Simulation summary

[DFT (LDA)] BaCaSnBiO6 [No. 216], at 9 GPa: density of states within about 0.2 eV of the Fermi level = 0.100 states/eV per atom
[SCAN+rVV10] BiInTe3 [R3m]: formation energy = -0.21 eV per atom
[DFT (LDA)] Cr3Ni5 [No. 65] (remark: doubtful): formation energy = 0.03 eV per atom
[DFT (r2SCAN)] In4B3P7 [No. 44]: formation energy = -0.11 eV per atom
[HSE06+D3(BJ)] C10H16N2O3Te4 [No. 15]: calculated smallest direct gap = 2.565 eV, hole mass (harmonic mean over directions) = 4.643 m_e
[DFT-PBEsol] K2RuF6 [No. 164]: calculated band gap = 0.00 eV
[r2SCAN+D3(BJ)] C3H6NSb [No. 15], at 2 GPa: calculated band gap = 3.60 eV
[DFT (LDA)] TiPt3SiGe [No. 187] (remark: doubtful: it includes the strain energy of another functional's geometry): formation energy = -0.42 eV per atom
[DFT (r2SCAN)] CoAuInSb [P2/m], Pm order with 67% unlike pairs: density of states within about 0.4 eV of the Fermi level = 0.509 states/eV per atom, energy relative to the Pmn21 order = 16.23 meV/atom
[hybrid DFT (HSE06)] La4PtO8 [No. 65], at 3 GPa: longest distance from O to its first shell of neighbours = 2.187 Å, change in volume = -2.256 %
[DFT (r2SCAN)] Ru3Ni [No. 25], (001) biaxial strain, ε = +1.5%: density of states within about 0.2 eV of the Fermi level = 0.986 states/eV per atom, mean Fermi velocity = 3.687 10⁵ m/s, energy relative to the unstrained cell = 9.660 meV/atom, mean in-plane stress, positive in tension = 8.218 GPa
[hybrid DFT (HSE06)] CdBi2O4 [No. 12]: formation energy = -0.98 eV per atom